DFT results

HSE12 predicts that orthorhombic In2Ni4LaCa (space group Pmm2) has a density of states within about 0.4 eV of the Fermi energy of 0.438 states/eV per atom.
LDA+U predicts that trigonal RhNiF6 (space group P312) has a maximum local spin moment of 1.753 Bohr magnetons.
PET-OMat-S (machine-learned potential) gives a Sc_Hf center in tetragonal Ir2Hf2Ca (space group I4/mmm) (on 1 of 10 sublattice sites) a ΔE_sub of 0.08 eV.
DFT (PBEsol) gives a La_Ba center in orthorhombic CuScBaTe3 (space group Cmcm) (on 1 of 6 sublattice sites) a ΔE_sub of 0.57 eV.
DFT (r2SCAN) predicts that the (100) face of tetragonal Pt2GdGe2 (space group P4/nmm) (thickness t = 8.5 Å) has an electron work function of 4.26 eV.
SevenNet-0 (machine-learned potential) gives monoclinic OsRb2O2F4 (space group C2/m) a K0 of 23 GPa.
r²SCAN+rVV10 gives a C_O center in cubic antiperovskite Ca3GeO (space group Pm-3m) (25% C doping) (remark: doubtful: the moment doesn't fit the electron count, so bands are partly filled on this k-mesh) a total spin magnetic moment of the cell of 0.889 Bohr magnetons and a maximum local spin moment of 0.494 Bohr magnetons.
DFT (r2SCAN) gives the (101) face of tetragonal Co4LaCaP4 (space group P4/mmm) (thickness t = 14.2 Å) an electron work function of 4.55 eV.
DFT (LDA) gives the (001) face of monoclinic AlGa2ScO6 (space group C2/c) (thickness t = 10.3 Å) a conduction band minimum below the vacuum level of 4.35 eV.
WC gives tetragonal PdVNb6 (space group I4/mmm) a density of states within about 0.4 eV of the Fermi energy of 1.053 states/eV per atom.
DFT (LDA) predicts that a Hf_W center in tetragonal tungstia (space group P4/ncc) (on 1 of 8 sublattice sites) (remark: doubtful: it includes the strain energy of another functional's geometry) has a ΔE_sub of 0.29 eV.
DFT (r2SCAN) gives the (110) surface of ScPd2Pb (space group Fm-3m) (4.7 Å film) a density of states within about 0.2 eV of the Fermi energy of 0.565 states/eV per atom.